Computed values

When LiCa2Pd3 in R-3m is calculated with r2SCAN meta-GGA, the distance between the nearest lithium and palladium atoms is 2.62 angstrom and the distance between the nearest calcium and palladium atoms is 3.03 angstrom.
When intermetallic FeNi in Fd-3m is calculated with r2SCAN meta-GGA, the R(450 nm) is 61 %, the R(550 nm) is 62 %, the R(633 nm) is 60 % and the R(650 nm) is 60 %.
We ran r²SCAN+rVV10 on Mg(SCN)2·4H2O in P2_1/c and found that its ΔH_f is -0.83 eV atom⁻¹.
We ran r2SCAN meta-GGA on ScZr4N4 (scandium zirconium nitride) in I4/m and found that its ρλ along the worst axis is 18.1 ×10⁻¹⁶ Ω m².
We ran r2SCAN meta-GGA on SrCu2Ag3 in P6/mmm and found that its real relative permittivity (n² − k²) at 633 nm is -13 and its imaginary part of the dielectric constant at a wavelength of 633 nm is 6.2.
When Zn2Al2Sn in I4/mmm is calculated with r2SCAN meta-GGA, the Bader partial charge averaged over Zn sites is -0.88 e, the Bader partial charge averaged over Al sites is 0.78 e and the Bader partial charge averaged over Sn sites is 0.21 e.
When SiTe2 in Ibam is calculated with r²SCAN+rVV10, the average electron effective mass is 0.39 m_e.
We ran r2SCAN meta-GGA on Na2NbO3F in P4/nmm and found that its atomic volume is 13.3 Å³ per atom.
We ran r2SCAN meta-GGA on LaIr2Si in Cmcm and found that its Bader partial charge averaged over La sites is 1.63 e, its Bader partial charge averaged over Ir sites is -1.40 e and its Bader partial charge averaged over Si sites is 1.17 e.
We ran HSE06 hybrid DFT on CaRu2P2 (calcium ruthenium phosphide) in I4/mmm and found that its computed band gap is 0.00 eV.
When CoFeO4B warwickite in Pnma is calculated with r²SCAN+U, the spontaneous magnetization is 0.34 T.
We ran r2SCAN meta-GGA on Ru6Ga5Al in Cmmm and found that its distance between the nearest ruthenium and gallium atoms is 2.58 angstrom and its distance between the nearest ruthenium and aluminum atoms is 2.60 angstrom.
We ran r2SCAN meta-GGA on La2AgAu4Ge3 (lanthanum silver gold germanide) in P-4m2 and found that its ΔH_f is -0.60 eV atom⁻¹.
When Pr2Cu2O5 (praseodymium copper oxide) in Pbam is calculated with r2SCAN meta-GGA (remark: 4f levels left out; 4f moments left out), the first-order pressure coefficient of the electronic gap is -7.9 meV/GPa, the computed band gap volume deformation potential is 1.07 eV, the computed direct-gap volume deformation potential a_V is 0.87 eV, the logarithmic volume derivative of the magnetic moment is 0.38 and the bulk modulus under hydrostatic loading is 135 GPa.
When FrPbAs in R3m is calculated with r²SCAN+rVV10, the ΔH_f is -0.44 eV atom⁻¹.
We ran r2SCAN meta-GGA on Cs2KPuO5 in Immm and found that its formation energy relative to the convex hull is 9 meV atom⁻¹, its atomisation energy per atom is 4.41 eV atom⁻¹, its ρ_calc is 5.58 g/cm3 and its ΔE_f with SOC is -2.295 eV atom⁻¹.
When HgCd2PuO6 (mercury cadmium plutonium oxide) in P1 is calculated with r²SCAN+U, the average atomic basin volume of mercury from Bader analysis is 19.9 Å3, the average atomic basin volume of cadmium from Bader analysis is 15.6 Å3, the average atomic basin volume of plutonium from Bader analysis is 14.1 Å3 and the average atomic basin volume of oxygen from Bader analysis is 13.9 Å3.
We ran r²SCAN+rVV10 on RbLiSe (rubidium lithium selenide) in P4/nmm and found that its magnitude of e²qQ/h at the Li site is 0.074 MHz, its highest NQR transition frequency for Li is 0.037 MHz, its selenium electric field gradient (V_zz) is 1.14 ×10²¹ V/m² and its Se-site field-gradient asymmetry parameter is 0.00.
We ran r²SCAN+rVV10 on Tl2ZrI8 in C2/m and found that its ΔH_f is -0.69 eV atom⁻¹.
We ran r2SCAN meta-GGA on Sr2PtCuN (strontium platinum copper nitride) in P4/mmm and found that its bulk modulus is 74 GPa.
When LaSbO3 in P2_1/m is calculated with r²SCAN+rVV10, the average atomic basin volume of lanthanum from Bader analysis is 18.7 Å3, the average atomic basin volume of antimony from Bader analysis is 18.0 Å3 and the average atomic basin volume of oxygen from Bader analysis is 13.8 Å3.
When CsNa2LiCl4 (cesium sodium lithium chloride) in Cmcm is calculated with r²SCAN+rVV10 shifted to the HSE06 gap, the real part of the refractive index for E ∥ a at 589 nm is 1.63, the refractive index n along [010] at λ = 589 nm is 1.63 and the refractive index n in the crystallographic c direction at λ = 589 nm is 1.62.
We ran r²SCAN+rVV10 on SnK2I2Cl2 in C2/m and found that its electron effective mass along [010] is 0.25 m_e, its effective mass m_n* for electrons 2° away from the c axis is 1.1 m_e and its electron mass in a direction 2° away from the perpendicular to the b–c plane is 5.8 m_e.
We ran r2SCAN meta-GGA on intermetallic Rh2ZrAl in P4/mmm and found that its ΔH_f is -0.96 eV atom⁻¹.